When B substituting for Si (site 2 of 4) in Ge2Si (Pm) (1 in 8) is calculated with PET-MAD-S 1.6 (machine-learned potential), the energy of substitution is 0.53 eV.
We ran LDA on the Sb_Si defect in zinc silicate-II (1 in 4) (remark: doubtful: it includes the strain energy of another functional's geometry) and found that its energy of substitution is 6.79 eV.
When Br substituting for Cl (1-fold site) in ZrCl4 (P-1) (1 in 24) is calculated with r2SCAN+D3(BJ), the energy of substitution is 0.40 eV.
We ran LDA on the Hf_Y defect in YRu3B2 (P6/mmm, #191) (1 in 6) (remark: doubtful: it includes the strain energy of another functional's geometry) and found that its energy of substitution is 0.19 eV.
When the Y_Ca defect in CaCu5 (P6/mmm, #191) (1 in 6) is calculated with PBEsol, the energy of substitution is -0.42 eV.
When the P_Si defect (site 2 of 9) in ordered Ge0.25Si0.75 (Pm, #6) (1 in 18) is calculated with PBE, the energy of substitution is 0.29 eV.
We ran PET-MAD-S 1.6 (machine-learned potential) on the Au_Mg defect in eta-MgZn2 (P63/mmc, #194) (1 in 12) and found that its energy of substitution is -0.07 eV.
We ran PET-OMat-S (machine-learned potential) on the Sb_Ta defect in a sheet of tantalum disulfide (1 in 12) and found that its energy of substitution is 2.97 eV.
When As substituting for Te (site 4 of 4) in Sc4GeTe7 (P-3m1) (1 in 21) is calculated with rev-vdW-DF2, the energy of substitution is 0.48 eV.
When the Ca_Sc defect in Y3ScCu4 (Im-3m, #229) (1 in 4) is calculated with MACE-MPA-0 (machine-learned potential), the energy of substitution is 0.09 eV.
We ran PBE on the Ca_Na defect in NaBaPdH3 (P63/mmc, #194) (1 in 6) and found that its energy of substitution is 0.00 eV.
When In substituting for Ge (site 2 of 2) in Ge3SiO8 (C2) (1 in 6) is calculated with r2SCAN, the energy of substitution is 3.50 eV.
When In substituting for Ge (next to 3 Se) in a sheet of Ge3SSeTe (1 in 12) is calculated with rev-vdW-DF2 (remark: doubtful), the energy of substitution is -0.52 eV.
When the P_C defect in 211 MAX phase vanadium aluminum carbide (1 in 8) is calculated with r2SCAN (remark: doubtful), the energy of substitution is 2.18 eV.
We ran MACE-MPA-0+D3(BJ) (machine-learned potential) on O substituting for N (site 2 of 4) in Sc5AlN6 (P2/m) (1 in 12) and found that its energy of substitution is -3.26 eV.
When the Sb_Ge defect (3-fold site) in Ge2SiC3 (Cm, #8) (1 in 12) is calculated with PET-MAD-S 1.6 (machine-learned potential), the energy of substitution is 1.92 eV.
When the Sb_Si defect (10-fold site) in CoNiSi4 (Pmmn, #59) (1 in 16) is calculated with PBEsol (remark: doubtful), the energy of substitution is 1.84 eV.
We ran PBEsol on the Bi_Se defect in Mg2HgS2Se (P3m1, #156) (1 in 4) and found that its energy of substitution is 1.86 eV.
When a vanadium substitutional on Ta (site 2 of 2) in Ta3WN4 (P-6m2, #187) (1 in 12) is calculated with AM05 (remark: doubtful: it includes the strain energy of another functional's geometry), the energy of substitution is -0.04 eV.
We ran PBE on Ge substituting for In in Ag6InSn (Pmm2) (1 in 4) and found that its energy of substitution is 0.19 eV.
We ran PBEsol on Li substituting for Hg in Zn2HgSeTe2 (I-4m2) (1 in 5) (remark: doubtful) and found that its energy of substitution is -0.76 eV.
When the Bi_Ti defect in Sr3HfTi2O9 (Cmmm, #65) (1 in 4) is calculated with PBE (remark: doubtful: it includes the strain energy of another functional's geometry), the energy of substitution is 8.43 eV.
When Br substituting for S (next to 3 Ge and 3 Sc) in Sc2Ge2S5 (P-3m1) (1 in 20) is calculated with LDA (remark: doubtful: it includes the strain energy of another functional's geometry), the energy of substitution is 1.14 eV.
When As substituting for Si (site 6 of 7) in Ge3Si7 (Cm) (1 in 21) is calculated with PET-OMAD-S (machine-learned potential), the energy of substitution is 0.45 eV.